Computed values

We ran r2SCAN meta-GGA on Al3As3Ga4N4 (Imm2) and found that its theoretical band gap is 0.0 eV.

We ran DFT (PBEsol) on Ge7Y3 (Cmmm) and found that its E_form is -0.6 eV atom⁻¹.

When BiKSTe (Cm) is calculated with DFT (PBEsol) (remark: doubtful), the mh* (harmonic average over directions) is 1.277 m_e.

We ran optB88-vdW on CrFeH (Pmma) ((100) in-plane biaxial strain of +0.75%) and found that its DOS within ~0.2 eV of EF is 0.823 states/eV per atom, its strain energy is 1.573 meV per atom and its average in-plane stress (σxx + σyy)/2 (tensile > 0) is 4.016 GPa.